{"compound": "transition state of the gas-phase reaction CoCp(CO) + Si(NH2)(OSiH3)3 → CoH(NHSi(OSiH3)3)Cp(CO)", "system": "singlet path; second reactant: a molecular model of an amino group on oxide; surface modeled: silicon oxynitride", "method": "ωB97X-D3(BJ)", "H-N distance (breaking bond) [Å]": 1.53, "H-N Mayer bond order (breaking bond)": 0.17, "Co-H distance (forming bond) [Å]": 1.45, "Co-H Mayer bond order (forming bond)": 0.67, "Co-N distance (forming bond) [Å]": 1.93, "Co-N Mayer bond order (forming bond)": 0.69}
{"compound": "Si-doped polar orthorhombic (Pca2_1) ZrO₂ with Si on 3.12% of the cation sites and uncompensated vacancies on 3.12% of the O sites", "system": "stress-free, one quasi-random Zr31SiO62 cell, single domain, axis 1 the long one and 3 along the polarization as counted from fluorite", "method": "HSE06 hybrid DFT", "remark": "not checked against measurements", "piezoelectric constant d33 [pm/V]": -3.2, "piezoelectric constant d31 [pm/V]": -3.4, "piezoelectric constant d32 [pm/V]": -0.9, "piezoelectric constant d15 [pm/V]": -3.3, "piezoelectric constant d24 [pm/V]": 13.5, "piezoelectric constant d33,f of a clamped film (along c) [pm/V]": -4.42}
{"compound": "monoclinic HfO₂", "space_group": "P2₁/c, no. 14", "system": "C substitutional on O next to a C substitutional on O (CO–CO), charge 0, on the O site with 4 Hf at 2.14 to 2.25 Å and the O site with 3 Hf at 2.04 to 2.14 Å", "method": "r2SCAN meta-GGA", "Bader charge of Hf (mean over 2 atoms 3.1 Å from the defect's centre) [e]": 2.61, "Bader charge of O (mean over 2 atoms 3.2 Å from the defect's centre) [e]": -1.29, "Bader charge of O (one atom 3.3 Å from the defect's centre, the lower in value of 2 sorts there) [e]": -1.36, "Bader charge of O (one atom 3.3 Å from the defect's centre, the higher in value of 2 sorts there) [e]": -1.30, "Bader charge of O (one atom 3.5 Å from the defect's centre) [e]": -1.29, "Bader charge of O (one atom 4.0 Å from the defect's centre) [e]": -1.35}
{"compound": "ZrO₂ in the antipolar orthorhombic Pbca structure with a non-compensated O vacancy content of 6.25% (per O site)", "system": "stress-free, Zr32O60 cell", "method": "r2SCAN meta-GGA", "remark": "not checked against measurements", "energy relative to the polar Pca21 phase [meV per formula unit]": -15.3}
{"compound": "methyl-terminated OSG (SiCOH) with Me/Si ≈ 0.67 (Si₂₇C₁₈O₄₅H₅₄ cell)", "system": "reaction Si-O + HBr → Si-Br + H-O of one molecule with one Si-O bond, at one 1.62 Å bond picked as typical, with the attacked Si bonded to 3 O and 1 C, and the leaving O to 2 Si at an angle of 150° to the bond", "method": "r2SCAN+rVV10", "remark": "barely checked against measurements; the glass is a bond-switching model; probably about 0.2 eV too low, to judge by coupled cluster on molecules", "transition-state energy (relative to the free gas and the empty glass) [eV]": 1.32, "activation barrier (from the molecule's lowest state beside the bond) [eV]": 1.58}
{"compound": "the aqueous oxidation of the Ge-H bond of Ge(GeH3)2(OH)-H (a cluster model of germanium) by H2O2", "system": "3 further explicit waters, etchant at 1 mol/L, one-step oxidation", "method": "LC-ωPBE-D3(BJ)/SMD//B3LYP-D4", "remark": "this method missed its lab check", "Gibbs energy of the reactant complex relative to the separated reactants (25 °C) [kJ/mol]": 20.4, "Gibbs energy of the transition state relative to the separated reactants (Ge-O forms, H-O forms, Ge-H breaks, O-O breaks and H transfer, 25 °C) [kJ/mol]": 176.8, "Gibbs energy of the product complex relative to the separated reactants (25 °C) [kJ/mol]": -367.7}
{"compound": "wet-chemical oxidation by aqueous HO₂⁻ of the Ge-H bond in GeH₂(GeH₃)-H (cluster model for germanium)", "system": "3 further explicit waters, etchant at 1 mol/L, one-step oxidation", "method": "PBE0-D3(BJ)/SMD//B3LYP-D4", "remark": "this method missed its lab check", "Gibbs energy of the reactant complex relative to the separated reactants (25 °C) [kJ/mol]": 19.5, "Gibbs energy of the transition state relative to the separated reactants (Ge-O forms, H-O forms, Ge-H breaks and O-O breaks, 25 °C) [kJ/mol]": 113.8, "Gibbs energy of the product complex relative to the separated reactants (25 °C) [kJ/mol]": -335.3}
{"compound": "β-Si₃N₄", "system": "Ta substitutional on Si (TaSi), charge 0, spin 1/2, about Cs symmetry", "method": "DD-PBE0 on HSE06 geometries", "net spin on all the N atoms [electrons]": 0.24, "net spin on all the Si atoms [electrons]": 0.14, "net spin on all the Ta atoms [electrons]": 0.62}
{"compound": "amorphous indium gallium oxide with an atomic In:Ga ratio of 1:5", "system": "O atom (bonded to 2 In and 1 Ga; 3.69 Å from the defect) at an O vacancy (charge +2; the missing O was bonded to 1 In and 3 Ga; nearest metals In at 2.0 Å, Ga at 2.2 Å, Ga at 2.4 Å, Ga at 2.8 Å and Ga at 3.3 Å)", "method": "LAK on r2SCAN geometries", "remark": "such values missed their lab check; a learned potential made the glass; includes a lasting rearrangement of the glass", "quadrupole coupling C_Q of ¹⁷O [MHz]": 3.65}
{"compound": "bare bixbyite-type In₂O₃(111)", "system": "top In atom (originally bonded to 5 O) carrying 3 Cl and 2 PEt3 (the surface has 3 H on its O atoms), 1.78 nm² cell", "method": "r2SCAN+rVV10", "remark": "a state may be metastable", "Bader charge of the In atom [e]": 1.52, "total Bader charge of the ligands [e]": -1.45, "outward displacement of the In atom [Å]": 2.60, "length of the In atom's shortest bond to the surface [Å]": 2.15, "number of the In atom's remaining bonds to the surface": 1}
{"compound": "cubic TiC", "space_group": "Fm3̄m, no. 225", "system": "B in an interstitial position (Bᵢ), most stable site, B next to 4 C and 4 Ti, B taken from B2H6 with release of H2", "method": "r2SCAN+rVV10 on rescaled r2SCAN geometries", "remark": "not checked against measurements", "solution energy (without zero-point energy) [eV]": 2.01, "solution energy (with zero-point energy from r2SCAN) [eV]": 1.69}
{"compound": "one extra Mo atom in carbon-doped silicon oxide (SiCOH) with a 1:3 methyl-to-Si ratio", "system": "charge 0, mean over cells' lowest sites", "method": "r2SCAN meta-GGA", "remark": "this method missed its lab check; the glass is a bond-switching model", "distance from Mo to its nearest atom [Å]": 1.72}
{"compound": "capture of a free electron by vapor-phase SiH(OH)₃ with dissociation to SiH(OH)₂⁻ + OH", "method": "PBE0-D3(BJ)//ωB97X-D3(BJ)", "remark": "not checked against measurements", "thermochemical threshold energy at 0 K [eV]": 4.54}
{"compound": "gas-phase dissociative ionization e⁻ + GaCl2(SMe) → GaCl(SMe) + Cl⁺ + 2 e⁻", "method": "r2SCAN-D4//ωB97X-D3(BJ)", "remark": "not checked against measurements", "thermochemical threshold energy at 0 K [eV]": 17.21}
{"compound": "Ir(111), with a quarter layer of O in fcc hollows (2×2)", "system": "surface Ir atom (bonded to O and 9 Ir, and to Ge of the adsorbate; 1.2 Å below the adsorbate-free surface's top heavy atom; one of 3 alike) beside reacted GeCl4 (split into ClGe (on Ir) and 3 × Cl (on Ir)), coverage 0.98 per nm²", "method": "r2SCAN+rVV10", "remark": "other products may be lower", "bond length Ir-O [Å]": 2.06, "shortest bond length Ir-Ir [Å]": 2.70, "longest bond length Ir-Ir [Å]": 2.79, "bond length Ir-Ge (to the adsorbate) [Å]": 2.43}
{"compound": "CH₃C* → CH₂C* + H* on Ni(111)", "method": "rev-vdW-DF2", "remark": "not checked against measurements", "reaction energy (each species adsorbed separately) [eV]": 0.23}
{"compound": "hydrogen-passivated Si(100)-2×1 surface with a single H on every dimer atom", "system": "N atom (in C9H24HfN3; bonded to 2 C and Hf; one of 3 alike) of the adsorbed product of the step Si-H* + Hf(NEtMe)4 → Si-Hf(NEtMe)3* + HNEtMe, coverage 0.85 per nm²", "method": "r2SCAN ΔSCF on r2SCAN+rVV10 geometries", "remark": "not checked against measurements; the product may have lower forms", "core-level N 1s binding-energy shift (relative to N bonded to 2 C and Hf in gaseous Hf(NEtMe)4) [eV]": -0.02, "initial-state part of the N 1s shift (relative to N bonded to 2 C and Hf in gaseous Hf(NEtMe)4) [eV]": 1.20, "final-state (screening) part of the N 1s shift (relative to N bonded to 2 C and Hf in gaseous Hf(NEtMe)4) [eV]": -1.22}
{"compound": "Ga₂O₃ in the amorphous state", "system": "O atom (bonded to 3 Ga; 3.95 Å from the defect) (the lower in coupling of 2 such) at an O vacancy holding one H (charge +1; as H on metal; the missing O was bonded to 4 Ga; nearest metals Ga at 1.8 Å, Ga at 2.1 Å, Ga at 2.2 Å, Ga at 2.3 Å and Ga at 3.4 Å)", "method": "r2SCAN meta-GGA", "remark": "such values missed their lab check; a learned potential made the glass", "quadrupole coupling C_Q of ¹⁷O [MHz]": 6.00, "field-gradient asymmetry η": 0.39}
{"compound": "amorphous In-Ga-Zn-O (In:Ga:Zn = 2:1:1)", "system": "O atom (bonded to 2 In and 1 Ga; 2.95 Å from the defect) at interstitial H (charge -1; as H on metal; nearest metals Zn at 1.6 Å, In at 1.8 Å, In at 3.2 Å, In at 3.4 Å and Ga at 3.5 Å)", "method": "r2SCAN meta-GGA", "remark": "such values missed their lab check; a learned potential made the glass; usually not the lowest form at this charge; includes a lasting rearrangement of the glass", "quadrupole coupling C_Q of ¹⁷O [MHz]": 5.74, "field-gradient asymmetry η": 0.64}
{"compound": "gaseous AlH2(NMe2)⁺", "system": "doublet, cation of: (dimethylamido)dihydridoaluminium", "method": "ωB97X-D3(BJ)", "zero-point energy [eV]": 2.573}
{"compound": "amorphous Al₂O₃ surface with OH at an areal density of 7.2 nm⁻²", "system": "surface Al atom (bonded to 4 O, and to N of the adsorbate; 1.7 Å below the adsorbate-free surface's top heavy atom) beside intact adsorbed trimethyl(pyrrolidino)silane, coverage 0.90 per nm²", "method": "r2SCAN ΔSCF on r2SCAN+rVV10 geometries", "remark": "its lab check passed, but had no case like this; one small patch, and a learned potential made the glass; the surface is metastable, as it has a lower form; a bond of the surface opens", "core-level Al 2p3/2 binding-energy shift (relative to the substrate's own line) [eV]": 0.77, "initial-state part of the Al 2p3/2 shift (relative to the substrate's own line) [eV]": 0.82, "final-state (screening) part of the Al 2p3/2 shift (relative to the substrate's own line) [eV]": -0.05}
{"compound": "(101̄0) surface of AlN with one NH₂ group bonded to each outermost aluminum and one hydrogen atom to each outermost nitrogen", "system": "band of the bend of NH bonded to three Al (12 modes per cell), 0.9 nm² cell", "method": "GGA-PBEsol", "remark": "not checked against measurements; rough, from few k-points", "infrared intensity (per cell, summed over both in-plane directions) [km/mol]": 2500}
{"compound": "an O vacancy with added 2 H near the interface of amorphous SiO2 on amorphous InGaZnO4 (model 2)", "system": "5.7 Å into the amorphous SiO2 from interface 2", "method": "HSE06 hybrid DFT", "remark": "one site in one model; not checked against measurements", "binding energy (positive if bound) relative to 2 free H atoms (charge +2 before and after) [eV]": 4.42, "binding energy (positive if bound) relative to 2 free H atoms (charge 0 before and after) [eV]": 6.58, "binding energy (positive if bound) relative to 2 free H atoms (Fermi level at the CBM of amorphous InGaZnO4) [eV]": 6.58}
{"compound": "amorphous gallium zinc oxide with an atomic Ga:Zn ratio of 1:1", "system": "O atom (bonded to 2 Ga and 1 Zn; 3.13 Å from the defect) at an O vacancy (charge +2; the missing O was bonded to 1 Ga and 3 Zn; nearest metals Zn at 2.0 Å, Zn at 2.3 Å, Zn at 2.5 Å, Ga at 3.2 Å and Ga at 3.2 Å)", "method": "r2SCAN meta-GGA", "remark": "such values missed their lab check; a learned potential made the glass; includes a lasting rearrangement of the glass", "quadrupole coupling C_Q of ¹⁷O [MHz]": 5.00, "field-gradient asymmetry η": 0.81}